Simulation summary

RPBE//r2SCAN+rVV10 predicts that the reaction Si(OH)(OtBu)3 → C12H27O4Si* + H* (by O-H scission; Si(OH)(OtBu)3 = tris(tert-butoxy)(hydroxy)silane) on bare Ru(0001) (1.01 nm² cell) (remark: not checked against measurements) has an energy of the adsorbed products relative to the separated reactants, with surface annealing of 0.59 eV.
optB88-vdW//rev-vdW-DF2 predicts that the reaction CH2NH2* → CHNH2* + H* on Mo(321) (remark: not checked against measurements) has an energy change of the surface reaction, each species adsorbed on its own of -0.13 eV.